formula  symmetry  functional  net moment [μB per atom]
MnSn2F6  P1  r2SCAN  0.00
InNbRu₂  Fm3̄m  r2SCAN  0.00
K₂Sb  R3̄m  r2SCAN+rVV10  0.00
Li2PtSi3  P63/mmc  r2SCAN  0.00